First-principles data

CMo (P-6m2), Al dopant on a Mo site, rich limits set by the pure elements or spontaneous vacancies, ignoring other compounds; r²SCAN (remark: not checked against measurements); solution energy of Al under Mo-rich conditions, relative to bulk Al: 2.87 eV; solution energy of Al under C-rich conditions, relative to bulk Al: 2.45 eV
an extra La atom in amorphous AlN, charge +3, Fermi level at mid-gap, mean over cells' lowest sites; HSE06 on r2SCAN geometries (remark: not checked against measurements; a learned potential made the glass; the glass settled further in some cells); solution energy referenced to the isolated La atom: -4.28 eV
Ti3SiC2 (P63/mmc), interstitial Al; RPBE on r2SCAN geometries (remark: not checked against measurements; a lower, disordered structure isn't counted; it pushes an atom of Si off its site); Al defect formation energy (reference: elemental bulk Al): 1.47 eV
AlMo3 (Pm-3n), V_Mo–F complex, F next to 1 Al and 2 Mo, including the vacancy's formation, F taken from HF with release of H2, removed Mo referred to the pure element; RPBE on rescaled r2SCAN geometries (remark: not checked against measurements); solution energy without ZPE correction: 4.27 eV; zero-point-corrected dissolution energy (zero-point term from r²SCAN): 4.21 eV
CuAl2 (I4/mcm), Ag on Cu's site; PBEsol on r2SCAN geometries (remark: not checked against measurements); dissolution energy of Ag with elemental bulk Ag and Cu as reference states: 0.73 eV
single Sb impurity atom in fluorosilicate glass (FSG) (SiOF) with 7% F, charge +2, Fermi level at mid-gap, mean over cells' lowest sites; r²SCAN (remark: not checked against measurements; the glass is a bond-switching model); formation energy in the Sb-rich limit (bulk Sb reference): 5.05 eV; solution energy referenced to the isolated Sb atom: 2.51 eV
additional ruthenium atom in the amorphous MgSiO3 matrix, charge 0, mean over cells' lowest sites; r²SCAN (remark: not checked against measurements; a learned potential made the glass; the glass settled further in some cells); formation energy in the Ru-rich limit (bulk Ru reference): 4.23 eV; solution energy referenced to the isolated Ru atom: -2.04 eV
amorphous sp² network of BN, one HF molecule, at one cell's lowest site, centred 2.47 Å from the nearest atom of the undisturbed glass, closest contact H to N 1.52 Å; r2SCAN on r2SCAN+rVV10 geometries (remark: not checked against measurements; the glass is a bond-switching model; for the intact gas, which may also react with the glass); solution energy (relative to the free gas, negative if bound): -0.46 eV